First-principles data

## cubic calcium hexafluorozirconate (#225), (0 0 1) surface plane, thickness t = 4.3 Å
r2SCAN results
computed smallest direct gap: 6.801 eV

## tetragonal scheelite BiVO4 (I41/a), Nb substituting for Bi, 1 in 4
HSE06 results
remark: doubtful: it includes the strain energy of another functional's geometry
substitution energy: -2.91 eV

## LuPtAs (P63/mmc), Si substituting for As, 25% Si
r2SCAN results
density of states within about 0.4 eV of the Fermi level: 0.343 states/eV per atom

## ordered In0.5Al0.5Se (#9), neutral interstitial argon (Ar_i), 32 atoms per supercell
B1WC results
computed widest gap near the Fermi level: 1.027 eV
computed gap between filled and empty levels: 1.027 eV

## akimotoite (MgSiO3) (R-3), Ta substituting for Mg, 1 in 8
r2SCAN results
lattice constant a: 4.738 Å
lattice constant c: 13.92 Å
mean distance from the doped site to its 6 nearest neighbours: 2.176 Å
change in volume per atom: 2.952 %

## aluminum diboride (#191)
r2SCAN results
volume: 8.5 Å³/atom

## Al3B3P4As2 (Cm), neutral As vacancy (4-fold site), 48-atom cell, from the pure elements
HSE06 results
remark: doubtful: it includes the strain energy of another functional's geometry
formation energy: 1.46 eV

## rubidium hydrogen sulfide (#11), (0 1 0) surface plane, thickness t = 15.1 Å
HSE06 results
electron affinity: 1.40 eV

## Zr5Sc4 (#139)
MGGAC results
density of states within about 0.2 eV of the Fermi level: 1.173 states/eV per atom

## Pd3Fe (#139), neutral palladium vacancy (VPd) (site 3 of 3), 32-atom host supercell, Pd-rich regime
PBEsol results
formation energy: 1.61 eV

## Bi2AuK2Rb3 (#166), neutral antisite rubidium on the gold sublattice (RbAu), 32-site supercell, all Δμ = 0 relative to the elemental phases
r2SCAN results
formation energy: 1.74 eV

## La2ScGe2 (P4/mbm), (100) surface, 7.5 Å film
HSE06 results
remark: doubtful: it includes the strain energy of another functional's geometry
surface energy: 1.31 J/m2

## Ta2ZrSiC4 (#156), zirconium-site yttrium (YZr), site fraction 1/4
HSE06 results
density of states within about 0.4 eV of the Fermi level: 0.312 states/eV per atom

## Cu4IrHf (#216), hafnium-site tantalum (TaHf), site fraction 1/4
HSE06 results
density of states within about 0.4 eV of the Fermi level: 0.456 states/eV per atom

## Ag5Cu (Amm2), Li substituting for Cu, 1 in 6
r2SCAN results
lattice constant a: 4.688 Å
lattice constant b: 2.846 Å
lattice constant c: 14.84 Å
mean distance from the doped site to its 12 nearest neighbours: 2.856 Å
change in volume per atom: 0.467 %

## ordered WS0.5Se1.5 (#156), neutral tungsten self-interstitial (W_i), 48-site supercell, all Δμ = 0 relative to the elemental phases
rVV10 results
formation energy: 5.23 eV

## SnGe3 (R-3m)
revTPSS results
density of states within about 0.4 eV of the Fermi level: 0.077 states/eV per atom

## Sn6Ge5Si (#156), germanium-site aluminum (AlGe) (site 2 of 5), site fraction 1/15
optB86b-vdW results
density of states within about 0.4 eV of the Fermi level: 0.141 states/eV per atom

## VCo3 (Pm-3m)
LDA results
density of states within about 0.4 eV of the Fermi level: 1.052 states/eV per atom

## GaAlAg2SSe3 (#1)
r2SCAN results
mean electron effective mass: 0.16 m_e

## Sn2Cu4Sc3 (#157), copper-site iron (FeCu) (9-fold site), site fraction 1/12
N12 results
density of states within about 0.4 eV of the Fermi level: 0.701 states/eV per atom
spin polarisation near the Fermi level: -10.76 %
net spin moment of the cell: 2.808 μB
largest spin moment on one atom: 2.287 μB

## RhYMg (#157)
r2SCAN results
density of states within about 0.4 eV of the Fermi level: 0.521 states/eV per atom

## orpiment (diarsenic trisulfide), arsenic-site cadmium (CdAs) (site 2 of 2), site fraction 1/16
LDA results
net spin moment of the cell: 0.940 μB
largest spin moment on one atom: 0.175 μB

## Zn5CuHf6 (#71), (0 0 1) surface plane, thickness t = 6.9 Å
HSE03 results
remark: doubtful: it includes the strain energy of another functional's geometry
surface energy: 1.84 J/m2